Simulation summary

| Compound | Space group | Case | Theory | Remark | Mean electron mass [m_e] |
|---|---|---|---|---|---|
| TlInF$_6$ | R-3, rhombohedral | at the lattice parameters of InRhF$_6$ | HSE | - | 0.51 |
| Al$_3$GaP$_2$Sb$_2$ | Amm2, orthorhombic | uniaxial strain ∥ [001]: -3%, transverse dimensions constant | GGA-PBEsol | - | 0.16 |
| CaBa$_2$NAs | P4/mmm, tetragonal | - | TASK | - | 0.26 |
| Be3N2 | P63/mmc | +3% biaxial strain in the (0001) plane, other dimensions held | r²SCAN | - | 0.35 |
| In$_2$ZnGeAs$_4$ | I-42m, tetragonal | - | HSE | - | 0.04 |
| ordered Al$_{0.5}$Ga$_{0.5}$Se | Cm, monoclinic | at the lattice parameters of AlGaTe$_2$ | HSE06+D3 | - | 0.19 |
| C4Cl3CoO4Si | R3 | at 3 GPa | HSE06+D3 | - | 3.82 |
| C$_8$H$_6$Te$_2$ | P2$_1$/c, monoclinic | - | rVV10 | doubtful | 1.92 |
| Bi$_3$SbS$_3$Te$_3$ | Pm, monoclinic | - | r2SCAN+rVV10 | - | 0.20 |
| SrB$_2$S$_4$ | I4/m, tetragonal | - | rSCAN | - | 0.46 |
| C$_{22}$H$_{12}$Te$_4$ | P-1, triclinic | - | r2SCAN+rVV10 | doubtful | 2.87 |
| C$_7$H$_6$ClN$_3$O$_4$S$_2$ | P1, triclinic | under biaxial strain of +1.5% in the (001) plane, other dimensions fixed | r2SCAN+D3(BJ)-ATM | doubtful | 5.71 |
| HgCu$_2$SiSe$_4$ | I-42m, tetragonal | - | r²SCAN | doubtful: the gap is so narrow that the bands may be inverted | 0.05 |
| NaHgN3O6 | R3 | - | AM05 | - | 0.36 |
| beryllium telluride | F-43m, cubic | +2.4% uniaxial strain parallel to [110] | HSE | - | 0.36 |
| ordered PbSe$_{0.8}$Te$_{0.2}$ | I4/m, tetragonal | - | r2SCAN+rVV10 | - | 0.15 |